Computed values

[DFT-PBE] ordered Al2Mg0.5Zn0.5O4 [F-43m, No. 216]: V/N = 9.7 Å3/atom